Calculated properties

Task: estimate the PET-OMat-S (machine-learned potential) result for stannite Ag₂CdSnSe₄ ((110)-plane biaxial strain: +3%) (remark: without LO-TO splitting).
Answer: ω_max(Γ) 204 cm^-1

Q: What does vdW-DF3-opt2 give for hexagonal NaIrTe₂ (P6₃/mmc)?
A: The electron effective mass is 0.21 m_0.

Q: What does HSE06+BSE give for trigonal BaP₂O₆ (P-31m) (lattice fixed to that of RaP₂O₆)?
A: The index of refraction at 589 nm (excitons included) is 1.848.
In experiments on unstrained BaP2O6 (amorphous), the refractive index is 1.5899 (at 546.06 nm, melt-quenched glass).

Q: What does HISS give for monoclinic PdTe₅ (P2/m)?
A: The density of electronic states g(E) within roughly 0.2 eV on either side of the Fermi level is 0.264 states/eV per atom.

Q: What does AM05 give for ScTi2Zn6 (P6/mmm) (on the lattice of ScZr2Zn6)?
A: The density of electronic states g(E) within roughly 0.2 eV on either side of the Fermi level is 0.866 states/eV per atom.

Task: estimate the GGA-PBEsol result for monoclinic Y₂PtGa₃ (Cm).
Answer: formation enthalpy -0.92 eV per atom

Q: What does rev-vdW-DF2 give for MoPt2-type WPt₂ (under 12 GPa)?
A: The density of electronic states g(E) within roughly 0.2 eV on either side of the Fermi level is 0.536 states/eV per atom and the mean Fermi velocity ⟨vF⟩ is 5.871 10⁵ m/s.

Q: What does MS-B86bl give for cubic AgTeF₆ (Fm-3m) ((111)-plane biaxial strain: +2.4%)?
A: The cell volume per atom is 21.1 Å^3/atom.

Q: What does BEEF-vdW give for tetragonal LaPd₅P (P4/mmm)?
A: The formation enthalpy is -0.65 eV per atom.

Task: estimate the HSE result for orthorhombic Cs₂TiSe₃ (Cmcm) ((010)-plane biaxial strain: +2%).
Answer: cell volume per atom 36.5 Å^3/atom

Task: estimate the SCAN result for ScAgZnAl (F-43m) (on the lattice of ScCuZnAl).
Answer: density of electronic states g(E) within roughly 0.2 eV on either side of the Fermi level 0.260 states/eV per atom and mean Fermi velocity ⟨vF⟩ 8.885 10⁵ m/s

Task: estimate the GGA-PBEsol result for orthorhombic VMoIrCu (Pmmm).
Answer: lowest zone-centre optic mode frequency (negative when imaginary) 130.0 cm^-1, electron-phonon coupling parameter 0.522 and electronic MFP λe (T = 300 K) 5.439 nm

Q: What does LAK give for trigonal InGeSbTe₃ (P3m1) (remark: doubtful: it relaxed to a cell whose proportions differ from the given one's by over 8%)?
A: The formation enthalpy is -0.09 eV per atom.

Task: estimate the MS1 result for rhombohedral NaRuF₆ (R-3).
Answer: net magnetic moment μ 0.38 μ_B/atom

Q: What does PET-OMAD-S (machine-learned potential) give for W2IrRh (P4/mmm)?
A: The incompressibility is 301 GPa.

Q: What does GGA-PBEsol give for monoclinic CsRbP₂F₈ (C2)?
A: The incompressibility is 13 GPa.

Task: estimate the HSE result for LaAuSi (Pmmm) (on the lattice of LaZnSi).
Answer: density of electronic states g(E) within roughly 0.2 eV on either side of the Fermi level 0.419 states/eV per atom

Task: estimate the r²SCAN result for orthorhombic Pb₃Sn₂S₅ (Immm) (remark: doubtful: the gap is so narrow that the bands may be crossed or inverted).
Answer: theoretical Eg^dir 0.135 eV

Q: What does GGA-PBEsol give for orthorhombic Hg₂GeO₄ (Fddd)?
A: The lowest zone-centre optic mode frequency (negative when imaginary) is 46.71 cm^-1, the lattice thermal conductivity at room temperature, averaged over x, y and z is 2.272 W/mK and the κl,avg (300 K, no isotope scattering) is 2.280 W/mK.

Task: estimate the r2SCAN+D3(BJ)-ATM result for LiNbO3-type ZnSnO₃.
Answer: cell volume per atom 11.2 Å^3/atom

Q: What does GGA-PBEsol give for rhombohedral KRb₂ScCl₆ (R-3)?
A: The stiffness matrix element C11 is 28.74 GPa, the stiffness matrix element C12 is 16.00 GPa, the stiffness matrix element C13 is 10.62 GPa, the stiffness matrix element C33 is 21.60 GPa, the stiffness matrix element C44 is 3.60 GPa and the highest Γ-point phonon frequency of the simulation cell is 290.2 cm^-1.

Q: What does HSE give for tetragonal Mg₂ZnN₂ (I4/mmm) (under 12 GPa)?
A: The theoretical energy band gap is 1.07 eV.

Task: estimate the LDA result for monoclinic PbSnSSe (P2/m) ([100] axis strained by -1.5%, remaining dimensions unchanged).
Answer: energy relative to the unstrained structure 2.001 meV/atom and longitudinal stress in uniaxial tension (+) or compression (−) -1.689 GPa

Task: estimate the vdW-DF-cx result for TaMoSi2P2 (P4mm).
Answer: density of electronic states g(E) within roughly 0.2 eV on either side of the Fermi level 0.349 states/eV per atom

Q: What does r²SCAN give for monoclinic Mg₄TaNbN₆ (Cm) (+2.4% equibiaxial strain in (100), other strain components zero) (remark: without LO-TO splitting)?
A: The ω_max(Γ) is 830 cm^-1.

Q: What does LDA+U give for tetragonal Fr₅CuO₂Po (P4/mmm)?
A: The theoretical energy band gap is 0.32 eV.

Q: What does GGA-PBEsol give for hexagonal ordered ScSe₀.₅S₀.₅ (P6₃/mmc)?
A: The electrical resistivity at 300 K is 34.1 μΩ-cm.

Q: What does WC give for rhombohedral DyY₂Si₆ (R-3m) (remark: doubtful: the run may have ended in a false, metastable or unconverged electronic or spin state)?
A: The net magnetic moment μ is 0.00 μ_B/atom.

Q: What does GGA-PBEsol give for MgSeO4 (I-4)?
A: The isotropic shear modulus μ (Hill approximation) is 6.50 GPa, the Young's modulus E in the Hill approximation is 16.54 GPa, the stiffness matrix element C11 is 27.00 GPa, the stiffness matrix element C12 is 0.16 GPa and the stiffness matrix element C13 is 9.83 GPa.

Task: estimate the LDA result for trigonal Hf₂SnS₃Te₃ (P3m1).
Answer: cell volume per atom 24.7 Å^3/atom

Task: estimate the OFR2 result for ZrTi2Ru3 (P4/mmm).
Answer: density of electronic states g(E) within roughly 0.2 eV on either side of the Fermi level 0.257 states/eV per atom

Task: estimate the GGA-PBEsol result for TiV2C2 (R-3m).
Answer: lowest zone-centre optic mode frequency (negative when imaginary) 164.6 cm^-1, phonon resistivity ρph perpendicular to c at room temperature 22.21 μΩ-cm, phonon-limited electrical resistivity ρc at room temperature 26.52 μΩ-cm, electron-phonon coupling parameter 0.187 and electronic MFP λe (T = 300 K) 10.84 nm